Simulation summary

| Formula | Case | Method | Remark | ⁶⁷Zn NQCC (C_Q) [MHz] |
|---|---|---|---|---|
| InGaZnO4 (amorphous, quench rate = 270 K/ps) | Zn atom (bonded to 4 O at 1.94 to 2.03 Å), quenched, defect-free, sample ID 7 | r2SCAN with semicore states | such values missed their lab check; a learned potential made the glass | 28.5 |